At the transition-state theory on HSE06-D3(BJ)//r2SCAN+rVV10 level, the reaction RuO2(μ-O)2* + H2 → RuHO(OH)(μ-O)2* on amorphous Si3N4 with 4.3 NH2 and 4.3 NH per nm², carrying the product of RuO4 → RuO4* (with new covalent bonds) (1.16 nm² cell, gas at 10 Pa) (remark: not checked against measurements; a spin crossing wasn't calculated; its edge-sharing tetrahedra may be unusually reactive; one patch of a glass that a learned potential made; the precursor's own reaction is doubtful; the slab has a lower form; with estimated vibrations) shows a log10(k/s⁻¹) from the adsorbed state at 250 °C of 4.2.
According to transition-state theory on rev-vdW-DF2//r2SCAN+rVV10, the reaction [C5H14NSi]* + Hf(NMe2)4 → NMe2* + [C5H14NSi]Hf(NMe2)3* (Hf(NMe2)4 = tetrakis(dimethylamido)hafnium) at a full inhibitor layer of (dimethylamino)trimethylsilane (bound by SiMe3(NMe2) → SiC5H14N* + ½ H2; 2.0 per nm²) on clean W(110) surface (1.48 nm² cell, gas at 10 Pa) (remark: not checked against measurements; with estimated vibrations) has a log10(k/s⁻¹) from the adsorbed state at 250 °C of -14.4.
According to transition-state theory on rev-vdW-DF2//r2SCAN+rVV10, the reaction Ru(tmm)(CO)3 → Ru(tmm)(CO)2* + CO* (Ru(tmm)(CO)3 = tricarbonyl(trimethylenemethane)ruthenium) at a full inhibitor layer of butanethiol (bound by BuSH → C4H9S* + H*; 5.1 per nm²) on bare TiSi2(001) in the C54 phase (1.57 nm² cell, gas at 10 Pa) (remark: not checked against measurements; a surface atom is drawn up, over an unknown barrier; from a constrained structure, not a true saddle; other bonds change too; the slab has a lower form; with estimated vibrations) has a log10(k/s⁻¹) from the adsorbed state at 250 °C of -26.3.
At the transition-state theory on ωB97M-V//r2SCAN+rVV10 level, the reaction O-H* + HfCp2Me2 → O-Hf(C5H5)2Me* + CH4 (HfCp2Me2 = bis(cyclopentadienyl)dimethylhafnium) at a full inhibitor layer of trimethoxy(propyl)silane (bound by Si(nPr)(OMe)3 + H* → SiC5H13O2* + CH4O; 2.8 per nm²) on OH-terminated amorphous SiO2 (4.1 OH nm⁻²) (1.45 nm² cell, gas at 10 Pa) (remark: not checked against measurements; from a constrained structure, not a true saddle; one patch of a glass that a learned potential made; the slab has a lower form; with estimated vibrations) shows a log10(k/s⁻¹) from the adsorbed state at 250 °C of -28.2.
At the transition-state theory on HSE06-D3(BJ)//r2SCAN+rVV10 level, the reaction [C6H6N]* + Ru(EtCp)2 → EtCp* + [C6H6N]Ru(EtCp) (Ru(EtCp)2 = bis(ethylcyclopentadienyl)ruthenium) at a full inhibitor layer of aniline (bound by aniline + OH* → C6H6N* + H2O; 4.2 per nm²) on OH-terminated amorphous HfO2 (6.7 OH nm⁻²) (1.19 nm² cell, gas at 10 Pa) (remark: not checked against measurements; from a constrained structure, not a true saddle; one patch of a glass that a learned potential made; with estimated vibrations) shows a log10(k/s⁻¹) from the adsorbed state at 250 °C of -45.8.
At the transition-state theory on rev-vdW-DF2//r2SCAN+rVV10 level, the reaction [C4H7O2]* + HfCl4 → Cl* + [C4H7O2]HfCl3* at a full inhibitor layer of butanoic acid (bound by nPrCOOH → C4H7O2* + ½ H2; 6.3 per nm²), less one molecule per cell, on clean Ru(0001) surface (1.57 nm² cell, gas at 10 Pa) (remark: not checked against measurements; from a constrained structure, not a true saddle; the top may be a constrained point on the way into the layer; with estimated vibrations) shows a log10(k/s⁻¹) from the adsorbed state at 250 °C of -5.7.
At the transition-state theory on optB88-vdW//r2SCAN+rVV10 level, the reaction RuCp2 → Ru(C5H5)* + C5H5* (RuCp2 = bis(cyclopentadienyl)ruthenium) on OH-terminated amorphous TiO2 (4.1 OH nm⁻²) (1.46 nm² cell, gas at 10 Pa) (remark: r2SCAN+rVV10 missed its lab check on sticking probabilities; a higher saddle may lie on the way; one patch of a glass that a learned potential made; the saddle covers only part of the step; with estimated vibrations) shows a log10(k/s⁻¹) from the adsorbed state at 250 °C of -10.5.
At the transition-state theory on HSE06-D3(BJ)//r2SCAN+rVV10 level, the reaction MoCp2H2 → MoH(C5H5)2* + H* (opening one of the surface's Si-Si bonds; MoCp2H2 = bis(cyclopentadienyl)dihydridomolybdenum) on Si(100)-(2×1), with one H on each dimer atom (1.18 nm² cell, gas at 10 Pa) (remark: r2SCAN+rVV10 missed its lab check on sticking probabilities) shows a log10(k/s⁻¹) from the adsorbed state at 250 °C of -1.0.
At the transition-state theory on optB88-vdW//r2SCAN+rVV10 level, the reaction [C2H6N]* + Ru(EtCp)2 → EtCp* + [C2H6N]Ru(EtCp) (Ru(EtCp)2 = bis(ethylcyclopentadienyl)ruthenium) at a full inhibitor layer of bis(dimethylamino)dimethylsilane (bound by SiMe2(NMe2)2 → SiC4H12N* + C2H6N*; 1.1 per nm²) on bare TiN(100) (1.78 nm² cell, gas at 10 Pa) (remark: not checked against measurements; from a constrained structure, not a true saddle; with estimated vibrations) shows a log10(k/s⁻¹) from the adsorbed state at 250 °C of -24.9.
According to transition-state theory on rev-vdW-DF2//r2SCAN+rVV10, the reaction Mo(NtBu)2(NMe2)2 → Mo(NtBu)2(NMe2)* + NMe2* (Mo(NtBu)2(NMe2)2 = bis(tert-butylimido)bis(dimethylamido)molybdenum) at a full inhibitor layer of bis(dimethylamino)dimethylsilane (bound by SiMe2(NMe2)2 → SiC6H17N2* + ½ H2; 2.0 per nm²) on clean Mo(110) surface (1.54 nm² cell, gas at 10 Pa) (remark: not checked against measurements; a higher saddle may lie on the way; an unconfirmed saddle; the inhibitors move aside, over an unknown barrier; with estimated vibrations) has a log10(k/s⁻¹) from the adsorbed state at 250 °C of -24.3.
According to transition-state theory on optB88-vdW//r2SCAN+rVV10, the reaction Ru(tmm)(CO)3 → Ru(tmm)(CO)2* + CO (Ru(tmm)(CO)3 = tricarbonyl(trimethylenemethane)ruthenium) at a full inhibitor layer of acetic acid (bound by AcOH + OH* → C2H3O2* + H2O; 5.6 per nm²) on Cu2O(100) with 5.6 bridging OH per nm² (a model of copper's native oxide) (1.43 nm² cell, gas at 10 Pa) (remark: not checked against measurements; a surface atom is drawn up, over an unknown barrier; from a constrained structure, not a true saddle; its electronic state is in doubt; with estimated vibrations) has a log10(k/s⁻¹) from the adsorbed state at 250 °C of -28.6.
According to transition-state theory on rev-vdW-DF2//r2SCAN+rVV10, the reaction butanal → C4H7O* + H* (by C-H scission) on Mo native oxide, modeled as a-MoO3 with 4.1 OH/nm² (1.46 nm² cell, gas at 10 Pa) (remark: this method missed its lab check on sticking probabilities; from a constrained structure, not a true saddle; its electronic state is in doubt; one patch of a glass that a learned potential made; with estimated vibrations) has a log10(k/s⁻¹) from the adsorbed state at 250 °C of -9.8.